NOsW₂(0001) surface (space group P6₃/mmc, No. 194) by DFT-r2SCAN → γ_surf 2.66 J/m²
Ge₄In₃Rh₃(100) surface (space group Im3̄m, No. 229) by DFT-r2SCAN → γ_surf 1.15 J/m²
CsHg₂MgRbTe₄(100) surface (space group Ima2, No. 46) by r2SCAN+rVV10 → γ_surf 0.29 J/m²
InLiP(011̄1) surface (space group P3̄m1, No. 164) by DFT-r2SCAN → γ_surf 0.50 J/m²
CuS₃TiTl(010) surface (space group Cmcm, No. 63) by DFT-r2SCAN → γ_surf 0.25 J/m²
GeLiN(0001) surface (space group R3m, No. 160) by r2SCAN+rVV10 (remark: may be polar) → γ_surf 1.01 J/m²
SmAcBe2O5 (space group Cc), (100) surface by DFT-r2SCAN → γ_surf 1.14 J/m²
ferberite (FeWO4) (space group P2/c), (010) surface by DFT-r2SCAN → γ_surf 0.61 J/m²
CdS₂(101̄5) surface (space group P6₃/mmc, No. 194) by r2SCAN+D4 (remark: perhaps lowered by a distortion) → γ_surf 0.25 J/m²
V6IrSi (space group Pm-3), (111) surface by DFT-r2SCAN → γ_surf 2.92 J/m²
Co₄O₉Rh₂(101̄2) surface (space group P3̄c1, No. 165), spin-restricted by DFT-r2SCAN → γ_surf 2.42 J/m²
Cs₂Se₃V(110) surface (space group C2/m, No. 12) by DFT-r2SCAN (remark: perhaps lowered by a distortion) → γ_surf 0.18 J/m²
GeI₅La₄(201) surface (space group C2/m, No. 12) by r2SCAN+rVV10 → γ_surf 0.34 J/m²
BaCd₂Li₂NaSb₄Y(001) surface (space group P2₁/m, No. 11) by DFT-r2SCAN → γ_surf 0.42 J/m²
O₅SrTi₂(113) surface (space group Cmcm, No. 63) by DFT-r2SCAN → γ_surf 0.79 J/m²
Rb₂Sn₂Te₃(100) surface (space group I2₁3, No. 199) by DFT-r2SCAN → γ_surf 0.23 J/m²
ZnB2O4 (space group I-4), (121) surface by DFT-r2SCAN → γ_surf 1.32 J/m²
Ag₃GaIn₈(221) surface (space group Pm3̄m, No. 221) by DFT-r2SCAN → γ_surf 0.60 J/m²
BeCo₂N₂(100) surface (space group Pm, No. 6) by DFT-r2SCAN (remark: may be polar) → γ_surf 1.27 J/m²
AuIn₃Li₂Pt₂Ti₃(114) surface (space group I4̄m2, No. 119) by DFT-r2SCAN (remark: may be polar) → γ_surf 1.60 J/m²
ZrW2N4 (space group Cc), (101) surface by DFT-r2SCAN (remark: may be polar) → γ_surf 2.68 J/m²
Ba2ZnSe3 (space group Pnma), (111) surface by r2SCAN+rVV10 → γ_surf 0.64 J/m²
Ca₃N₂(112̄0) surface (space group R3̄c, No. 167) by DFT-r2SCAN → γ_surf 1.07 J/m²
AgCuP₄(100) surface (space group P1̄, No. 2) by DFT-r2SCAN → γ_surf 0.42 J/m²